DFT results

CaAu2Si2 (No. 139); DFT (r2SCAN); resistivity ρ at 300 K 13 uOhm cm
TaGa2Al (No. 119); DFT (r2SCAN); resistivity ρ at 300 K 27 uOhm cm